formula & system & functional & remark & result \\
\hline
amorphous InGaZnO4 of low density (5.24 g/cm³) & O atom (bonded to 2 In and 1 Ga; 3.14 Å from the defect) at interstitial H (charge -1; as a hydroxyl; nearest metals Zn at 2.4 Å, In at 2.6 Å, In at 3.0 Å, Ga at 3.2 Å and Ga at 3.2 Å) & r2SCAN & such values missed their lab check; a learned potential made the glass; metals trap two of the electrons, and in HSE06 such forms are almost never as stable as charge +1; includes a lasting rearrangement of the glass & C_Q(¹⁷O) 4.62 MHz; electric field gradient asymmetry parameter 0.83 \\
the gas-phase dissociative ionization e⁻ + SiMe3(SH) → SiMe3⁺ + SH + 2 e⁻ & - & CCSD(T)//ωB97X-D3(BJ) & not checked against measurements & thermochemical threshold at 0 K 10.29 eV \\